DFT results

## the aqueous equilibrium [Ru(H2O)6]³⁺ + C7H5N2⁻ ⇌ [Ru(C7H6N2)(OH)(H2O)4]²⁺ + H2O, ligand, in any protonation state: benzimidazole
PBE0-D3(BJ)/SMD//B3LYP-D4 with no outer waters results
remark: the same calculation in ωB97M-V/SMD missed its lab check; the method's mean absolute error on like measurements is 8.8 log units
log10 of the binding constant at 25 °C: 33.6

## polar o-phase of HfO2 (Pca2₁), biaxially strained (+2%) (011) film, monodomain state, direction 1 the long axis and direction 3 the polar axis, with P measured from fluorite
r2SCAN+rVV10 results
remark: not checked against measurements
elastic constant C11: 301 GPa
elastic constant C22: 385 GPa
elastic constant C33: 383 GPa
elastic constant C23: 115 GPa
elastic constant C13: 74 GPa
elastic constant C12: 108 GPa

## WCoB (Pnma, orthorhombic), structure optimized with r2SCAN, axes chosen so that c > a > b
PBEsol + Boltzmann transport with a constant mean free path results
remark: not checked against measurements
transverse orbital magnetoresistance Δρ/ρ (averaged over three axes, with field times mean free path at 100 T nm): 2.4 %
transverse orbital magnetoresistance Δρ/ρ (averaged over three axes, with field times mean free path at 1000 T nm): 67 %
longitudinal orbital magnetoresistance Δρ/ρ (averaged over three axes, with field times mean free path at 100 T nm): 0.79 %
longitudinal orbital magnetoresistance Δρ/ρ (averaged over three axes, with field times mean free path at 1000 T nm): 13 %

## Cl at the Σ17 (410)[001] symmetric tilt grain boundary in fcc Cu, sitting substitutionally on Cu positions, solute excess counted as 1.26 solute atoms per nm²
LAK + Landauer transport results
remark: the same calculation in r2SCAN missed its lab check on pure metals' clean boundaries; may not be converged
specific resistance added to the clean boundary's: 0.181 fΩ m²
specific resistance: 0.314 fΩ m²
mean electron reflection probability: 26.2 %
Landauer conductance per area: 0.8352 ×10¹⁵ S/m²

## reaction CH3CH2OH* + F* → CH3CH2O* + HF* on the Ir(111) surface
rev-vdW-DF2 results
remark: this method missed its lab check; a lower minimum lies just before the saddle; the top lies below the separated reactants or products
activation barrier from the separately adsorbed reactants: 0.14 eV

## amorphous InGaZnO4 of low density (4.75 g/cm³), In atom (neighbours O at 2.01, 2.05, 2.09 and 2.10 Å; nearest metal In at 3.22 Å; 2.15 Å from the defect) at an O vacancy (charge +2; the missing O was bonded to 2 In and 1 Ga; nearest metals In at 2.1 Å, In at 2.3 Å, Ga at 2.7 Å, Ga at 3.3 Å and Ga at 3.9 Å)
LAK ΔSCF on r2SCAN geometries results
remark: not checked against measurements; a learned potential made the glass; without the cell's charged background, about 0.2 eV higher per unit of positive charge
core-level In 3d binding-energy shift (relative to its element's mean in the defect-free film): 0.26 eV

## an O vacancy in amorphous In-Zn oxide (In:Zn = 1:2)
DFT-HSE06 results
remark: a learned potential made the glass; not checked against measurements; the RPA puts such levels lower in energy; some of its traps are shallow in r2SCAN, and may ionise in a larger cell
standard deviation over samples of the transition level (+2/0, between each charge's most stable site): 0.14 eV

## an adatom of Ti on free-standing monolayer antimonene (buckled honeycomb)
DFT-HSE06 results
remark: not checked against measurements
formation energy when neutral (from hcp Ti): 1.27 eV

## the gas-phase dissociative ionization e⁻ + NiCl2(NCMe) → NiCl(NCMe)⁺ + Cl + 2 e⁻, NCMe: acetonitrile
B2GP-PLYP-D3(BJ)//ωB97X-D3(BJ) results
remark: not checked against measurements
thermochemical threshold energy at 0 K: 10.67 eV

## S substituting for Mo at the coincidence interface of tetragonal MoSi2(110) with Ti(0001), interfacial solute density of one atom per 0.71 nm², 4:9 surface cells in coincidence at 0.1°, titanium layer strained by 2.8% and 2.5%
DFT-PBEsol results
remark: not checked against measurements; an idealized interface, with no sites tried inside the Ti
segregation energy from a substitutional site in bulk MoSi2 (negative if bound) (most stable site): -4.18 eV

## perovskite SrTiO3:Ba (3 Ba_Sr per 4 f.u.), lowest arrangement found, (001) film clamped to the lattice of SrVO3, space group P4mm
r2SCAN+rVV10 results
remark: not checked against measurements; functionals give different forms of the perovskite cell; for one orientation of the dopants
share of O in the valence band edge: 0.99
share of Ti in the conduction band edge: 0.96

## interstitial H near the Si(110)/SiO2 interface, distance to interface 2 = 5.2 Å, in a-SiO2, CN(O) = 1 at q = +1, CN(Si) = 1 at q = -1
DFT-HSE06 results
remark: one site in one model; shallow levels aren't counted; its depth differs with its charge
stable charge across the gap of Si: 1 e